First-principles data

We ran r²SCAN+rVV10 on triclinic Au5S4Sb [P-1] and found that its average volume per atom is 23 Å³/atom.